Computed values

formula; space group; case; theory; result
Ba3S7Ti2; I4/mmm, No. 139; chlorine incorporated on the sulfur sublattice (site 3 of 3), site fraction 1/14; DFT (PBEsol); mean density of states in a window of roughly ±0.4 eV centred on EF 0.253 states/eV per atom
Ba2Ga3Pt4Sb; C222, No. 21; neutral gallium vacancy (4-fold site), 30 atoms per supercell; DFT (PBEsol); mean density of states in a window of roughly ±0.4 eV centred on EF 0.470 states/eV per atom
LaSiZn; I-4m2, No. 119; neutral zinc vacancy, 30 atoms per supercell; SOGGA; mean density of states in a window of roughly ±0.4 eV centred on EF 0.591 states/eV per atom
TiAl3; C2/m; Sc substituting for Ti, 1 in 9; MS-B86bl; mean density of states in a window of roughly ±0.4 eV centred on EF 0.515 states/eV per atom
Ag5Eu; P6/mmm, No. 191; potassium incorporated on the europium sublattice, site fraction 1/6; DFT (r2SCAN); "mean density of states in a window of roughly ±0.4 eV centred on EF 0.911 states/eV per atom; spin polarization near EF 63.71 %; net spin magnetic moment per cell 36.49 Bohr magnetons; largest atomic spin magnetic moment 6.975 Bohr magnetons"
CGa2NSc4; P-3m1, No. 164; neutral nitrogen-on-scandium antisite (next to 3 C), 32 atoms per supercell; DFT (r2SCAN); mean density of states in a window of roughly ±0.4 eV centred on EF 0.467 states/eV per atom
Pd3Bi2S2; I213; Sb substituting for Bi, 1 in 8; BEEF-vdW; mean density of states in a window of roughly ±0.4 eV centred on EF 0.280 states/eV per atom
Ga2TiZr2; C2/m, No. 12; molybdenum incorporated on the titanium sublattice, site fraction 1/7; DFT (r2SCAN); mean density of states in a window of roughly ±0.4 eV centred on EF 0.873 states/eV per atom